| compound | space group | functional | result | expt. |
|---|---|---|---|---|
| trigonal ordered Cd0.5Zn0.5O | P3m1 | MACE-MPA-0 (machine-learned potential) | bulk modulus 106 GPa | - |
| dyscrasite (Ag3Sb) | Pmm2 | DFT (LDA) | computed band gap 0.00 eV | Ag3Sb (phase not stated): band gap 0 eV (metallic, no gap) |